Calculated properties

- Ag3MnF8 (space group C222): r²SCAN+U resistivity–mean free path product along the worst axis 296 ×10⁻¹⁶ Ω m², spin polarisation of the current 99 %
- C13H11CdCl2NO5 (space group P21): r²SCAN with spin–orbit coupling band gap Eg including spin-orbit coupling (r2SCAN) 3.24 eV
- potassium sodium manganese chloride (K2NaMnCl6) (space group I4/m): r²SCAN+U+rVV10 energy above the ground-state hull 18 meV atom⁻¹, mass density 2.47 g/cc
- Zr2TaNi (space group P4/mmm): r²SCAN ⟨V_Bader⟩(Zr) 15.5 Å3, ⟨V_Bader⟩(Ta) 24.4 Å3, ⟨V_Bader⟩(Ni) 18.3 Å3